Computed values

crystal & space group & functional & result \\
\hline
RuSn₂Zr₆ & P6̄2m & DFT (r2SCAN) & electronic density of states N(EF) with SO coupling 1.13 per eV per atom \\
ordered Hf₀.₅Zr₀.₅Co & P4/mmm & DFT (r2SCAN) & electronic density of states N(EF) with SO coupling 0.44 per eV per atom; cohesion energy calculated with SO coupling 5.58 eV atom⁻¹ \\